A P atom occupying an O lattice site (next to 1 Cu and 3 Ga) in InCuGa2O4 [P-6m2] (site fraction 1/16) was studied in PBEsol, where its calculated HOMO-LUMO energy gap ΔE_HL equals 0.000 eV. Within PBEsol, a neutral In-on-P antisite defect (next to 1 Al and 3 In) in In3AlGa2P6 [P31m] (calculated in a cell of 36 atoms) is found to have a calculated HOMO-LUMO energy gap ΔE_HL of 0.000 eV. Within LDA, a neutral Sb vacancy in half-Heusler VFeSb (calculated in a cell of 24 atoms) is found to have a calculated HOMO-LUMO energy gap ΔE_HL of 0.000 eV. A Ga atom occupying a Sn lattice site in TiSnSe4 [P3m1] (site fraction 1/4) was studied in rVV10, where its calculated HOMO-LUMO energy gap ΔE_HL equals 0.000 eV. Within LDA, graphite (carbon) [P6_3/mmc] (at a (0001) biaxial strain of +3%) is found to have a calculated HOMO-LUMO energy gap ΔE_HL of 0.000 eV. A Ga atom occupying a Zn lattice site in ordered Cd0.75Zn0.25Se0.5Te0.5 [P3m1] (site fraction 1/4) was studied in PBE (remark: doubtful: the moment doesn't fit the electron count, so bands are partly filled on this k-mesh), where its calculated HOMO-LUMO energy gap ΔE_HL equals 0.000 eV. Ba2CoO4 [Pnma] was studied in PBEsol (remark: not the ground state), where its calculated HOMO-LUMO energy gap ΔE_HL equals 0.247 eV. A neutral Hg-on-Bi antisite defect in K2Hg2BiSb [P-6m2] (calculated in a cell of 24 atoms) was studied in HSE06+D3(BJ) (remark: doubtful: the step to a band edge, which was taken from another method's bands, may not hold here), where its calculated HOMO-LUMO energy gap ΔE_HL equals 0.000 eV. Within PBE+D3(BJ), neutral F in an interstitial position in silicon carbide [Cmmm] (calculated in a cell of 28 atoms) is found to have a calculated HOMO-LUMO energy gap ΔE_HL of 0.000 eV. A Zn atom occupying a Li lattice site in LiSrTiH6 [F-43m] (site fraction 1/4) was studied in revPBE, where its calculated HOMO-LUMO energy gap ΔE_HL equals 0.000 eV. ordered SnS1.5Te0.5 [Ima2] was studied in PBEsol, where its calculated HOMO-LUMO energy gap ΔE_HL equals 0.000 eV. Within LDA (VWN), a vanadium atom occupying a Ti lattice site in 1T-titanium disulfide [P-3m1] (+1% (0001) epitaxial strain, dopant fraction 1/9) (remark: doubtful: the moment doesn't fit the electron count, so bands are partly filled on this k-mesh) is found to have a calculated HOMO-LUMO energy gap ΔE_HL of 0.000 eV. C substituting for As in wurtzite GaAs [P63mc] (25% C) was studied in PBEsol, where its calculated HOMO-LUMO energy gap ΔE_HL equals 0.000 eV. Within PBE, a neutral S-on-Se antisite defect in Cd3SSeTe [Imm2] (calculated in a cell of 30 atoms) is found to have a calculated HOMO-LUMO energy gap ΔE_HL of 0.441 eV. Within mBJ, an O atom occupying a N lattice site (next to 3 Sn and 1 Zn) in zinc tin nitride [R3m] (site fraction 1/14) is found to have a calculated HOMO-LUMO energy gap ΔE_HL of 0.000 eV. Within LDA, an In atom occupying a Cd lattice site in ordered Cd0.5Hg0.5Se0.5Te0.5 [R3m] (site fraction 1/7) is found to have a calculated HOMO-LUMO energy gap ΔE_HL of 0.000 eV. Sb2Se2Te [R-3m] was studied in PBE+D3, where its calculated HOMO-LUMO energy gap ΔE_HL equals 0.057 eV. Within PBE, a Sb atom occupying a Te lattice site (site 2 of 3) in Hg2Zn4Se3Te3 [P3m1] (site fraction 1/9) is found to have a calculated HOMO-LUMO energy gap ΔE_HL of 0.000 eV. Within PBE+D3, a Hg atom occupying an In lattice site (next to 1 As and 3 P) in ordered In0.6Ga0.4P0.2As0.8 [Cm] (site fraction 1/9) is found to have a calculated HOMO-LUMO energy gap ΔE_HL of 0.000 eV. An Ag atom occupying a Hg lattice site (next to 3 Se and 1 Te) in MgHg2SeTe2 [P3m1] (with 25% silver) was studied in r2SCAN, where its calculated HOMO-LUMO energy gap ΔE_HL equals 0.000 eV. A Ge atom occupying a Sb lattice site in LiSbSe2 [P2_1/m] (with 25% germanium) was studied in PBE+D3 (remark: doubtful: the moment doesn't fit the electron count, so bands are partly filled on this k-mesh), where its calculated HOMO-LUMO energy gap ΔE_HL equals 0.000 eV. MoCrS2Se2 [P3m1] was studied in LDA (VWN), where its calculated HOMO-LUMO energy gap ΔE_HL equals 0.032 eV. A neutral Ga vacancy (3-fold site) in Ga2CS [R3m] (28-atom cell) was studied in HSE06@PBE, where its calculated HOMO-LUMO energy gap ΔE_HL equals 1.300 eV, its total magnetic moment per cell equals 3 Bohr magnetons and its largest atomic spin magnetic moment equals 0.249 Bohr magnetons. A Hg atom occupying a Ga lattice site in ordered Ga0.5Al0.5BN2 [P3m1] (site fraction 1/4) was studied in r²SCANh, where its calculated HOMO-LUMO energy gap ΔE_HL equals 0.000 eV. An As atom occupying a Ge lattice site (next to 4 Si) in Si3Ge2Sn [P3m1] (+1% biaxial strain in the (0001) plane (indexed on the ordered cell), 1 in 8) was studied in HSE06, where its calculated HOMO-LUMO energy gap ΔE_HL equals 0.000 eV. ordered InP0.4As0.6 [Cm] was studied in PBEsol, where its calculated HOMO-LUMO energy gap ΔE_HL equals 0.000 eV. A Si atom occupying an As lattice site (next to 3 Ga and 1 In) in In2GaP2As [P3m1] (with 25% silicon) was studied in r2SCAN, where its calculated HOMO-LUMO energy gap ΔE_HL equals 0.000 eV. Within PBE, a neutral Pd-on-Hf antisite defect in HfPdSi [Pnma] (calculated in a cell of 24 atoms) is found to have a calculated HOMO-LUMO energy gap ΔE_HL of 0.000 eV. Within PBEsol, a Rb atom occupying a Ba lattice site in BaAgBi [P6_3/mmc] (site fraction 1/8) is found to have a calculated HOMO-LUMO energy gap ΔE_HL of 0.000 eV. A neutral Ge vacancy in chalcopyrite zinc germanium arsenide (calculated in a cell of 32 atoms) was studied in PBEsol, where its calculated HOMO-LUMO energy gap ΔE_HL equals 0.000 eV. Within LDA, a neutral W vacancy in ordered W0.5Mo0.5S2 [P-6m2] (calculated in a cell of 24 atoms) is found to have a calculated HOMO-LUMO energy gap ΔE_HL of 0.000 eV. Ga substituting for Hg (site 4 of 4) in Cd2Hg4S3Te3 [P3m1] (8.33% Ga) was studied in PBEsol, where its calculated HOMO-LUMO energy gap ΔE_HL equals 0.000 eV.